{"compound": "bismuth nickel telluride BiNiTe", "space_group": "P3m1", "method": "r2SCAN+rVV10", "position of the reflectivity dip [nm]": 650, "R at the reflectance dip [%]": 59}
{"compound": "barium gold scandium oxide Ba₂AuScO₄", "space_group": "P4/mmm", "method": "DFT-r2SCAN", "energy above the convex hull [meV atom⁻¹]": 0.0, "cohesive energy per atom [eV/atom]": 5.62, "theoretical density [g/cc]": 6.79, "ΔEf with SOC [eV/atom]": -2.763}
{"compound": "La₂Pd₄Zn₃In intermetallic", "space_group": "P-4m2", "method": "DFT-r2SCAN", "dNN(Pd–Zn) [angstrom]": 2.51, "dNN(Pd–In) [angstrom]": 2.69, "dNN(La–Pd) [angstrom]": 3.26}
{"compound": "scandium zinc silicide ScZn₂Si₂", "space_group": "C2/m", "method": "DFT-r2SCAN", "absorptive part of the interband relative permittivity at 3 eV": 19, "absorptive part of the interband relative permittivity at 5 eV": 10}